Calculated properties

r2SCAN predicts that Ni2Pt3Cu (P4/mmm) has a permittivity at 633 nm (ε1) of -16 and a permittivity at 633 nm (ε2) of 22.
r²SCAN shifted to the HSE06 gap gives rhombohedral Sr₃Ta₄O₁₂F₂ (R3̄m) an onset of direct absorption at 1 per μm of 5.35 eV, a theoretical onset above band gap of 0.39 eV, an onset of direct absorption at 10 per μm of 5.81 eV, a direct absorption at 589 nm of 0.00 per μm and an efficiency of an ideal solar cell 0.5 μm thick by direct absorption of 0.0 %.
r²SCAN+rVV10 gives CsCu3S2 (P-3m1) a distance to the next valence band of 0.00 eV.
r2SCAN gives rhombohedral NaZr₂(PO₄)₃ (R3̄c) a nearest neighbours (P–O) of 1.53 Å, a nearest neighbours (Zr–O) of 2.05 Å and a nearest neighbours (Na–O) of 2.53 Å.
r2SCAN gives monoclinic CuFeSe₄ (P2₁/c) an electrons per atom (filled shells, Cu 3d) of 9.7, a band centre from the Fermi level (filled shells, Cu 3d) of -2.42 eV, an electrons per atom (filled shells, Fe 3d) of 6.4, a band centre from the Fermi level (filled shells, Fe 3d) of -3.22 eV, an electrons per atom (filled shells, Se 4p) of 4.4 and a band centre from the Fermi level (filled shells, Se 4p) of -3.87 eV.
r2SCAN gives K2YNpO6 (Fm-3m) a formation energy of -2.87 eV/atom.
r2SCAN predicts that Au2InAl3 (P-4m2) has a states at the Fermi level of 0.28 per eV per atom.
r²SCAN+U predicts that tetragonal BiSnMoO₆ (P4₂nm) has a shear modulus of 69.1 GPa, a Young's modulus of 183 GPa, a Poisson ratio of 0.32, a density of 7.26 g/cm³, a hydrostatic bulk modulus of 173 GPa and a universal anisotropy index of 1.7.